Simulation summary

The reaction O-H* + Mo(cht)(CO)3 → O-Mo(CO)3(cht·H)* (Mo(cht)(CO)3 = tricarbonyl(cycloheptatriene)molybdenum) at a full inhibitor layer of trimethoxy(propyl)silane (bound by Si(nPr)(OMe)3 + H* → SiC5H13O2* + CH4O; 2.8 per nm²), less one molecule per cell, on a-SiO2 (4.1 OH/nm²) (1.45 nm² cell) was studied in ωB97M-V//r²SCAN+rVV10 (remark: not checked against measurements; an unconfirmed saddle; one patch of a glass that a learned potential made; the slab has a lower form), where its apparent activation energy relative to the separated reactants equals 0.49 eV, its reaction barrier from the adsorbed state equals 1.52 eV and its change in transition-state energy on inhibition, inhibited minus uninhibited, most favourable site on each surface equals 0.46 eV. Within optB88-vdW//r²SCAN+rVV10, RuO4 adsorbed on bare TiN(100) slab (1.16 nm² cell) (remark: not checked against measurements; the adsorbed molecule has a nearly broken bond) is found to have an adsorption energy for molecular (undissociated) adsorption, negative if favorable of -7.72 eV. Within r²SCAN, a single interstitial Mo atom in a-HfSiO4 (charge +3, mean over cells' lowest sites) (remark: this method missed its lab check; a learned potential made the glass) is found to have a nearest-neighbour distance from Mo of 2.01 Å. Within rev-vdW-DF2, SiI3OH adsorbed on tetragonal MoSi2(110) with mixed Mo/Si termination is found to have a nearest-neighbour distance from adsorbate Si to surface Si of 2.57 Å, a shortest I–Mo bond length between adsorbate and surface of 2.83 Å, an O–H bond distance in the adsorbate of 0.97 Å, an O–Si bond distance in the adsorbate of 1.67 Å and a maximum Si-I bond length within the adsorbate of 2.76 Å. A vacancy of O in cubic Y2O3 (Ia-3) (in its lowest form at each charge) was studied in HSE06 (remark: the supercell may bias an open shell's anisotropy; not checked against measurements), where its lowest (most negative or least positive) strain derivative of the formation energy among defect orientations, (001) biaxial tension, charge state +1, Fermi level at the valence band maximum equals -11 meV/%, its max. slope of formation energy vs. (001) biaxial tensile strain across orientational variants of the defect, q = +1, EF = VBM equals -8 meV/%, its dE_f/dε for uniaxial stress ∥ [110] (ε > 0 in tension, q = +1, EF = E_VBM, min. over orientations) equals -14 meV/% and its max ∂E_form/∂ε for [110] uniaxial stress, tension positive, maximum taken over orientations, charge state q = +1, εF = VBM equals 8 meV/%. the sodium–molybdenum neutral-atom pair in isolation (lowest electronic state found) was studied in scalar-relativistic r²SCAN, where its E(next) − E(lowest) for the electron configurations found at R = 0.2 Å equals 0.69 eV, its E(next) − E(lowest) for the electron configurations found at R = 0.25 Å equals 0.36 eV, its E(next) − E(lowest) for the electron configurations found at R = 0.3 Å equals 0.38 eV, its E(next) − E(lowest) for the electron configurations found at R = 0.35 Å equals 0.15 eV, its E(next) − E(lowest) for the electron configurations found at R = 0.4 Å equals 0.42 eV and its E(next) − E(lowest) for the electron configurations found at R = 0.6 Å equals 0.29 eV. The ligand transfer Cl* + Zn(C2H5)2 → C2H5* + ZnCl(C2H5), which hands C2H5 to a top Co atom (originally bonded to 5 Cl) on (10-14) surface of CoCl2 (1.49 nm² cell) was studied in RPBE//r²SCAN+rVV10 (remark: r2SCAN+rVV10 missed its lab check on barriers; a lower path may exist; a spin crossing wasn't calculated; its electronic state is in doubt), where its reverse barrier height referenced to the adsorbed products equals 0.72 eV and its overall barrier height with desorption, max(Ej − Ei) for state j after state i equals 0.98 eV. A substitutional iron impurity at the titanium site in anatase (titanium(IV) oxide) (charge +2, spin 2, about Cs symmetry, nucleus: Ti with 6 O at 1.89 to 2.03 Å, 3.02 Å from the atom with the most spin) was studied in r²SCAN on HSE06 geometries (remark: hardly checked against measurements for such a metal; a lower, rearranged state exists; in a test radical the isotropic part was over 25% off the all-electron value), where its ⁴⁷Ti isotropic hyperfine coupling constant equals -1.47 MHz and its dipolar hyperfine constant T for ⁴⁷Ti (A∥ = a_iso + 2T) equals -0.23 MHz. Within ωB97X-D3(BJ), gaseous ZrCpBr⁺ (doublet, cation of: bromo(cyclopentadienyl)zirconium) is found to have a distance from the Zr centre to the nearest ligand C atom of 2.360 Å, a maximum centre-to-ligand Zr–C distance of 2.475 Å, an internuclear separation R(Zr–Br) of 2.473 Å and a Br–Zr–Cg angle (Cg = Cp ring centroid) of 169 degrees. gaseous [ZnBr2]2 (name: zinc dibromide dimer) was studied in B2GP-PLYP-D3(BJ)//ωB97X-D3(BJ), where its vertical IE equals 10.39 eV. the gas-phase reaction CH3C(CH3)O → CH3C(CH2)O + H was studied in a collision-limit estimate on ωB97M(2)//PBE0-D3(BJ) with Lindemann falloff (remark: not checked against measurements), where its log10(k_max / s⁻¹) at 300 °C in 100 Pa N2, with k_max an upper bound on the rate constant equals -20.1. a supported Ag_3 cluster on the θ-TaN(0001) surface with a complete NH layer in the next N positions (lowest form found, unreacted with the surface) was studied in GGA-PBEsol (remark: the same calculation in r2SCAN+rVV10 missed its lab check; an idealized termination), where its Eb/n relative to isolated adatoms (positive = attractive) equals 1.01 eV, its energy required to detach a single atom from the cluster onto the bare surface as an isolated adatom equals 1.40 eV, its formation energy per atom with respect to bulk metal equals 1.57 eV and its cohesive energy per atom of the adsorbed cluster, including its bonding to the surface, vs. free atoms (positive = bound) equals 1.52 eV.